When KCoBr3 (P63/mmc, #194) (↑↓↑↓ spin stacking of (0001) planes) is calculated with PBEsol+SOC (remark: doubtful: it includes the strain energy of another functional's geometry), the total energy with respect to the ferromagnetically initialised solution is 74.49 meV per Co atom.
We ran r2SCAN on Co4Au5 (I4/mmm, #139) (↑↓↑↓ spin stacking of (001) planes) (remark: doubtful: it includes the strain energy of another functional's geometry) and found that its total energy with respect to the ferromagnetically initialised solution is 254.3 meV per Co atom.
We ran LDA on RbCoBiCl6 (P312, #149) (NSP calculation) (remark: doubtful: it includes the strain energy of another functional's geometry) and found that its total energy with respect to the ferromagnetically initialised solution is 344.6 meV per Co atom.
We ran HISS on Nb2Co3Zn2 (R-3m, #166) (NSP calculation) (remark: doubtful: it includes the strain energy of another functional's geometry) and found that its total energy with respect to the ferromagnetically initialised solution is 329.0 meV per Co atom.
When CoZr4N5 (I4/m) (no spin) is calculated with HISS (remark: doubtful: it includes the strain energy of another functional's geometry), the total energy with respect to the ferromagnetically initialised solution is 2395 meV per Co atom.
We ran HSE06 on TaCo4Au (F-43m, #216) (↑↓↑↓ spin stacking of (001) planes) (remark: doubtful: it includes the strain energy of another functional's geometry) and found that its total energy with respect to the ferromagnetically initialised solution is 291.6 meV per Co atom.